{"formula": "non-crystalline InGaZnO4", "case": "Ga atom (bonded to 4 O; 2.69 Å from the defect) at interstitial H (charge -1; as a hydroxyl; nearest metals Zn at 2.6 Å, Ga at 2.7 Å, In at 2.7 Å, Zn at 2.8 Å and Ga at 2.8 Å)", "xc": "HSE06 on r2SCAN geometries", "remark": "such values missed their lab check; a learned potential made the glass; metals trap two of the electrons, and in HSE06 such forms are almost never as stable as charge +1", "⁷¹Ga C_Q [MHz]": -17.1}